DFT results

compound & space group & method & remark & result \\
\hline
ordered K$_{1.5}$Na$_{0.5}$TlCl$_{3}$ & C2/m & r2SCAN+rVV10 & - & electron effective mass 0.66 m_0 \\
CrAu$_{8}$Zn$_{2}$ & C2/m & r2SCAN & - & resistivity–mean free path product along the worst axis 13.1 ×10⁻¹⁶ Ω m²; current spin polarization 13 % \\
Ba3Mn2Ge4O14 & C2 & r2SCAN+U & - & calculated band-gap energy 1.78 eV \\
KPdHCl$_{6}$ & P$\bar{1}$ & r2SCAN+rVV10 & - & average QTAIM charge of K 0.89 e; average QTAIM charge of Pd 1.03 e; average QTAIM charge of H 0.43 e; average QTAIM charge of Cl -0.39 e \\
YCoGa$_{3}$ & Pm$\bar{3}$m & r2SCAN & - & rigidity modulus 60.4 GPa; elastic modulus 150 GPa; Poisson's ratio (μ) 0.24; ρ 7.13 g/cm³; modulus of hydrostatic compression 96.6 GPa; universal elastic anisotropy (A$_{U}$) 0.02 \\
Ca$_{2}$LaCu$_{2}$Zn$_{2}$Si$_{4}$ & Immm & r2SCAN & metallic, and in good metals electrons carry most of the heat & bulk modulus divided by modulus of rigidity 1.55; speed of sound (longitudinal) 5.70 km s⁻¹; transverse acoustic velocity 3.35 km s⁻¹; v$_{m}$ 3.72 km s⁻¹; Debye characteristic temperature 413 K; minimal lattice thermal conductivity (k$_{min}$) 0.96 W/m-K \\
Rb$_{2}$FeNpO$_{6}$ & Fm$\bar{3}$m & r2SCAN+U & - & hull distance 103 meV per atom; ρ 6.71 g/cm³; spin-orbit-corrected formation energy per atom -2.317 eV per atom \\
Zn$_{3}$Fe$_{2}$O$_{7}$ & Cmc2$_{1}$ & r2SCAN+U & - & stiffness coefficient c$_{11}$ 274 GPa; stiffness coefficient c$_{12}$ 119 GPa; stiffness coefficient c$_{13}$ 148 GPa; stiffness coefficient c$_{22}$ 228 GPa; stiffness coefficient c$_{23}$ 117 GPa; stiffness coefficient c$_{33}$ 312 GPa \\
Na2NbF7 & C2/c & HSE06 & - & calculated E$_{g}$^dir 6.98 eV; calculated band gap in the presence of spin-orbit coupling 6.97 eV \\
SrAu$_{2}$In$_{4}$ & Cmmm & r2SCAN & - & bare conduction-electron plasma energy E$_{p}$ 5.96 eV; minimum unscreened plasma energy over polarizations 4.37 eV; energy of the lowest plasmon mode 11.01 eV; −Re(ε)/Im(ε) at a wavelength of 633 nm 0.90; total solar absorptance of an opaque surface 23 %; luminous transmittance of a 10 nm thick film 17 % \\
RbCeF4 & Pnma & r2SCAN+U & - & closest Ce–F contact distance 2.32 angstrom; closest Rb–F contact distance 2.72 angstrom \\
C$_{32}$H$_{24}$N$_{2}$O$_{14}$Rh$_{2}$ & P$\bar{1}$ & r2SCAN+rVV10 & - & cell volume per atom 10.7 Å³/atom \\